Computed values

crystal & symmetry & case & functional & (100) surface energy (lowest-energy termination) [J/m^2] \\
\hline
KPtGa6 & P4/mmm & face: (1 0 0) & r2SCAN meta-GGA & 0.55 \\
Gd3Bi3Cd2TeO13 & No. 12 & face: (1 0 0) & r2SCAN meta-GGA & 0.34 \\